Within ωB97X-D3(BJ), the insertion reaction RhH(CO)4 + SiHCl → Rh(SiH2Cl)(CO)4 in the gas phase is found to have a Rh Hirshfeld charge (product) of 0.14 e and a Si Hirshfeld charge (product) of 0.17 e.
Within ωB97X-D3(BJ), the gas-phase reaction Rh(hfac)(CO)2 + NH3 → RhH(hfac)(NH2)(CO)2 (hfac: hexafluoroacetylacetonate) is found to have a Rh Hirshfeld charge (product) of 0.43 e.